Simulation summary

r2SCAN+U+rVV10 gives NdCu3Fe4O12 (space group Im-3, #204) a density of 6.19 g/cm³ and an energy above competing phases of 15 meV/atom.
DFT-r2SCAN gives Ti4N (space group C2/m) a volume of 14.5 Å³/atom.
DFT-r2SCAN gives Ba2SrY2Cu2PtO10 (space group C2/m, #12) a density of 6.73 g/cm³, an energy above competing phases of -7 meV/atom and a cohesive energy of 5.54 eV/atom.
DFT-r2SCAN predicts that a (10-14)-oriented RbBaI3 surface (space group R-3, #148) has a surface energy of 0.13 J/m2.
rev-vdW-DF2 predicts that CaIn2F4 (space group I4/mmm, #139) has a net magnetic moment of 0.00 μB/atom.
DFT-r2SCAN gives ZnAl2GeN4 (space group I-42m, #121) an electronic permittivity by r2SCAN of 4.86.
G₀W₀@r2SCAN gives wollastonite (calcium metasilicate) (space group P-1, #2) a calculated excess of the least direct gap over the band gap by G0W0, before the exciton of 0.18 eV.
DFT-r2SCAN predicts that Li2BaTe2 (space group I4/mmm, #139) has a density of 4.70 g/cm³, an energy above competing phases of 39 meV/atom and a cohesive energy of 3.47 eV/atom.